According to DFT-PBEsol, orthorhombic sodium thallide [Cmcm] (DFT structure at the r2SCAN level, a axis longest and c shortest) has a G/A (ballistic) across (001) of 0.504 ×10¹⁵ S/m², a G/A (ballistic) across (100) of 0.268 ×10¹⁵ S/m², a G/A (ballistic) across (010) of 0.528 ×10¹⁵ S/m², a G/A (ballistic) across (110) of 0.463 ×10¹⁵ S/m², a G/A (ballistic) across (101) of 0.485 ×10¹⁵ S/m² and a G/A (ballistic) across (011) of 0.496 ×10¹⁵ S/m². According to hybrid DFT (HSE06), orthorhombic B1 Ba1 Pd4 [Pnma] (geometry optimized at the r²SCAN level, axis convention b < a < c) has a G/A (ballistic) across (111) of 0.266 ×10¹⁵ S/m². At the LAK level, tetragonal In2 Pd8 Se1 [P4/mmm] (r²SCAN geometry) shows a G/A (ballistic) across (001) of 0.202 ×10¹⁵ S/m², a G/A (ballistic) across (100) of 0.329 ×10¹⁵ S/m², a G/A (ballistic) across (110) of 0.323 ×10¹⁵ S/m², a G/A (ballistic) across (101) of 0.322 ×10¹⁵ S/m² and a G/A (ballistic) across (111) of 0.323 ×10¹⁵ S/m². At the LAK level, cubic In1 Li2 Pd1 [F-43m] (r²SCAN geometry) shows a G/A (ballistic) across (001) of 0.859 ×10¹⁵ S/m², a G/A (ballistic) across (110) of 0.820 ×10¹⁵ S/m² and a G/A (ballistic) across (111) of 0.844 ×10¹⁵ S/m². At the LAK level, C15 ScIr2 [Fd-3m] (r2SCAN structure) (remark: the lattice has imaginary phonons at 295 K in one or more functionals) shows a G/A (ballistic) across (001) of 0.388 ×10¹⁵ S/m², a G/A (ballistic) across (110) of 0.367 ×10¹⁵ S/m² and a G/A (ballistic) across (111) of 0.368 ×10¹⁵ S/m². At the DFT (r2SCAN) level, hexagonal P7 Ru12 Sc2 [P-6] (r²SCAN geometry) shows a G/A (ballistic) across (0001) of 0.418 ×10¹⁵ S/m², a G/A (ballistic) across (10-10) of 0.183 ×10¹⁵ S/m², a G/A (ballistic) across (11-20) of 0.185 ×10¹⁵ S/m² and a G/A (ballistic) across (10-11) of 0.387 ×10¹⁵ S/m². At the hybrid DFT (HSE06) level, B27 titanium monosilicide (remark: not checked against measurements) shows a G/A (ballistic) across (111) of 0.220 ×10¹⁵ S/m² and a ⟨G/A⟩ in the ballistic limit, averaged over all plane normals of 0.216 ×10¹⁵ S/m². According to DFT-PBEsol, orthorhombic Au1 Ga1 [Pnma] (geometry optimized at the r²SCAN level, axis convention b < a < c) has a G/A (ballistic) across (001) of 0.448 ×10¹⁵ S/m², a G/A (ballistic) across (100) of 0.679 ×10¹⁵ S/m², a G/A (ballistic) across (010) of 0.494 ×10¹⁵ S/m², a G/A (ballistic) across (110) of 0.582 ×10¹⁵ S/m², a G/A (ballistic) across (101) of 0.605 ×10¹⁵ S/m² and a G/A (ballistic) across (011) of 0.503 ×10¹⁵ S/m². At the DFT-PBEsol level, orthorhombic Ge1 Pt1 Zr1 [Pnma] (geometry optimized at the r²SCAN level, axis convention b < a < c) (remark: its Fermi surface is small, so slight doping could change this greatly) shows a G/A (ballistic) across (001) of 0.0464 ×10¹⁵ S/m², a G/A (ballistic) across (100) of 0.0416 ×10¹⁵ S/m², a G/A (ballistic) across (010) of 0.0584 ×10¹⁵ S/m², a G/A (ballistic) across (110) of 0.0559 ×10¹⁵ S/m², a G/A (ballistic) across (101) of 0.0450 ×10¹⁵ S/m² and a G/A (ballistic) across (011) of 0.0565 ×10¹⁵ S/m². At the r²SCAN+SOC level, ZrNi2Si2 [I4/mmm] (remark: not checked against measurements) shows a G/A (ballistic) across (001) of 0.904 ×10¹⁵ S/m², a G/A (ballistic) across (100) of 0.699 ×10¹⁵ S/m², a G/A (ballistic) across (110) of 0.671 ×10¹⁵ S/m², a G/A (ballistic) across (101) of 0.747 ×10¹⁵ S/m², a G/A (ballistic) across (111) of 0.682 ×10¹⁵ S/m² and a ⟨G/A⟩ in the ballistic limit, averaged over all plane normals of 0.773 ×10¹⁵ S/m². According to LAK, NaPb3 [Pm-3m] (r2SCAN structure) has a G/A (ballistic) across (001) of 0.682 ×10¹⁵ S/m², a G/A (ballistic) across (110) of 0.737 ×10¹⁵ S/m² and a G/A (ballistic) across (111) of 0.751 ×10¹⁵ S/m². At the DFT-PBEsol level, Ba2Pd5Ge4 [Cmce] (r2SCAN structure, axes c < a < b) shows a G/A (ballistic) across (111) of 0.301 ×10¹⁵ S/m². According to r²SCAN+SOC, famatinite Cu3SbS4 [I-42m] (r²SCAN geometry) (remark: it has a gap, or nearly one, in some functional, so may be no metal) has a G/A (ballistic) across (001) of 0.0510 ×10¹⁵ S/m², a G/A (ballistic) across (100) of 0.0586 ×10¹⁵ S/m², a G/A (ballistic) across (110) of 0.0602 ×10¹⁵ S/m², a G/A (ballistic) across (101) of 0.0580 ×10¹⁵ S/m² and a G/A (ballistic) across (111) of 0.0594 ×10¹⁵ S/m². According to hybrid DFT (HSE06), orthorhombic Ca1 Ga1 Pt1 [Pnma] (geometry optimized at the r²SCAN level, axis convention b < a < c) has a G/A (ballistic) across (111) of 0.575 ×10¹⁵ S/m². According to hybrid DFT (HSE06), hexagonal Cu4 Ge2 Hf3 [P-62m] (r²SCAN geometry) has a G/A (ballistic) across (0001) of 0.234 ×10¹⁵ S/m², a G/A (ballistic) across (10-10) of 0.253 ×10¹⁵ S/m², a G/A (ballistic) across (11-20) of 0.249 ×10¹⁵ S/m² and a G/A (ballistic) across (10-11) of 0.260 ×10¹⁵ S/m². According to DFT-PBEsol, tetragonal Al2 Ru1 [I4/mmm] (r²SCAN geometry) (remark: its Fermi surface is small, so slight doping could change this greatly; it has a gap, or nearly one, in some functional, so may be no metal) has a G/A (ballistic) across (001) of 0.0535 ×10¹⁵ S/m², a G/A (ballistic) across (100) of 0.0437 ×10¹⁵ S/m², a G/A (ballistic) across (110) of 0.0433 ×10¹⁵ S/m², a G/A (ballistic) across (101) of 0.0450 ×10¹⁵ S/m² and a G/A (ballistic) across (111) of 0.0443 ×10¹⁵ S/m².